Cd4Se2STe [Pm] by revTPSS → ΔH_mix relative to Cd4Se3Te (Pm) and Cd4S3Te (Pm) 4.509 meV atom⁻¹